Calculated properties

| Crystal | Case | Theory | Remark | Electrostatic potential of the top vacuum region relative to the bottom one [mV] |
|---|---|---|---|---|
| PtSSe (Se-Pt-S upward) on PtS2, AbC CaB stacked heterobilayer | stacking sequence read from the bottom up, capital letters denote anions, lattice-matched by strain | optB86b-vdW | not checked against measurements | -619.0 |
| a bilayer of BiTeCl (Te-Bi-Cl from the bottom) midway between AbC AbC and AbC BcA stacking | sites lettered from the bottom, anions in capitals | rev-vdW-DF2 | not checked against measurements | -1952.1 |